First-principles data

Q: What does PBEsol give for the (11-20) surface of SrRhAs [P63/mmc] (slab thickness = 6.2 Å)?
A: The density of states within about 0.2 eV of the Fermi level is 0.669 states/eV per atom.